Computed values

Crystal & Symmetry & Case & Method & Mg nearest-neighbour distance at the dislocation core (q = -1) [Å] & Loewdin partial charge of the magnesium atom at the dislocation core, for overall defect charge -1 [e] & Lowest-energy site to core center distance (q = -1) [Å] & Excess Voronoi volume of its most stable site in the clean dislocation core, for charge state -1 [%] \\
\hline
AlN & P63mc, No. 186 & Mg_Al at a c-type screw threading dislocation, b = [0001], u = [0001], lowest-energy core of those found, linear defect density 1/(10.0 Å) & DFT (r2SCAN) & 2.21 & 1.65 & 1.9 & 18.8 \\